{"formula": "rhombohedral ordered Sb₂Te₁.₅Se₁.₅", "sg": "R3m, No. 160", "case": "temperature: 600, bands: hse06", "xc": "Boltzmann transport with scattering in proportion to the density of states (r2SCAN's bands fitted to HSE06's, with spin-orbit coupling)", "Seebeck coefficient without doping at 600 K, with scattering in proportion to the density of states [μV/K]": 31}
{"formula": "WC-type TaAs", "xc": "Boltzmann transport with scattering in proportion to the density of states (r2SCAN's bands fitted to HSE06's, with spin-orbit coupling)", "Seebeck coefficient without doping at 600 K, with scattering in proportion to the density of states [μV/K]": 67, "Seebeck coefficient with 10²⁰ electrons per cm³ at 600 K, with scattering in proportion to the density of states [μV/K]": 71, "Seebeck coefficient with 10²⁰ holes per cm³ at 600 K, with scattering in proportion to the density of states [μV/K]": 60}
{"formula": "alpha-GeTe", "sg": "R3m, No. 160", "xc": "Boltzmann transport with scattering in proportion to the density of states (r2SCAN's bands fitted to HSE06's, with spin-orbit coupling)", "Seebeck coefficient without doping at 600 K, with scattering in proportion to the density of states [μV/K]": -130, "Seebeck coefficient with 10²¹ electrons per cm³ at 600 K, with scattering in proportion to the density of states [μV/K]": -32, "Seebeck coefficient with 10²¹ holes per cm³ at 600 K, with scattering in proportion to the density of states [μV/K]": 23}
{"formula": "rhombohedral BiSb₃Te₆", "sg": "R3̄m, No. 166", "case": "temperature: 600, bands: hse06", "xc": "Boltzmann transport with scattering in proportion to the density of states (r2SCAN's bands fitted to HSE06's, with spin-orbit coupling)", "Seebeck coefficient without doping at 600 K, with scattering in proportion to the density of states [μV/K]": -105}